First-principles data

* cesium silver oxide (Cs$_3$AgO) (space group No. 221): DFT (r2SCAN) mean atomic volume 40.3 Å^3/atom